{"compound": "InAs(001)/Tl interface", "method": "r2SCAN meta-GGA", "interface energy [J/m²]": 0.561}
{"compound": "P63/mmc Mg(0001) on Fd-3m HfW2(111)", "method": "r2SCAN+rVV10", "work of separation [J/m²]": 3.68, "shortest distance across [Å]": 2.92, "contact potential [eV]": -1.28}
{"compound": "tetragonal AgInS2(101) on a tetragonal PbF4(001) substrate", "method": "r2SCAN+rVV10", "work of separation [J/m²]": 1.38, "shortest distance across [Å]": 2.01, "interface dipole [eV]": -2.60}
{"compound": "ferroelectric orthorhombic HfO2(100) covered by rhombohedral Fe2O3(10-11)", "method": "r2SCAN+rVV10 with HSE06 band edges", "valence offset (film less substrate) [eV]": 0.856, "conduction offset (film less substrate) [eV]": -1.74}